[HSE06 on r²SCAN geometries] glassy InGaZnO4, Ga atom (bonded to 5 O; 3.55 Å from the defect) at an O vacancy with one H 2.3 Å away (charge +1; as H on metal; the missing O was bonded to 1 In, 1 Ga and 2 Zn; the metals nearest to the vacant site are Ga at 2.0 Å, Zn at 2.2 Å, Zn at 2.4 Å, In at 3.0 Å and Ga at 3.1 Å) (remark: such values missed their lab check; a learned potential made the glass): ⁷¹Ga quadrupole coupling constant (C_Q) = -26.8 MHz